## Hf(OtBu)4 adsorbed on Ru(0001), with a quarter layer of O in hcp hollows (2×2), coverage 0.57 per nm², intact
r²SCAN+rVV10 results
remark: not checked against measurements; a bond of the surface opens
adsorption energy (negative if bound): -1.95 eV

## monoclinic HfO2 (P21/c), F on O's site next to interstitial F, charge -1, spin 1/2, on the O site with 3 Hf at a mean 2.08 Å, about C1 symmetry, nucleus: Hf with 7 O at 2.07 to 2.30 Å, 3.27 Å from the atom with the most spin
HSE06 results
remark: hardly checked against measurements for such a metal; the orbital term is left out, and may be large; the isotropic part lacks core polarization
smallest-magnitude principal value of the ¹⁷⁷Hf hyperfine tensor: -5.68 MHz
principal component of A(¹⁷⁷Hf) with the second-largest magnitude: -19.0 MHz
principal component of A(¹⁷⁷Hf) with the largest absolute value: -23.1 MHz